DFT results

Compound	Space group	Theory	Formation energy per atom [eV per atom]
Li4CuBeGe2	P-6m2	DFT (r2SCAN)	-0.29